Crystal & Space group & Case & Functional & E$_f$ [eV] \\
\hline
Hf$_4$NbN$_4$ & I4/m, #87 & neutral point defect H$_\text{i}$, relative to the pure elements, supercell of 36 atoms & r2SCAN & -0.49 \\
HfPtGe & Pnma & neutral Ge interstitial, 24-atom cell, from the pure elements & PET-OMAD-S+D3(BJ) (machine-learned potential) & 5.78 \\
W$_3$Mo$_3$Pt$_2$ & P$\bar{4}$m2, #115 & neutral point defect v$_\text{Pt}$ (next to 4 Mo and 8 W), relative to the pure elements, supercell of 32 atoms & PET-OMAD-S (machine-learned potential) & 4.11 \\
Zr$_2$S & P6$_3$/mmc, #194 & neutral point defect v$_\text{S}$, supercell size: 24 atoms, chemical potential limit: S-rich & PET-OMat-S (machine-learned potential) & 4.06 \\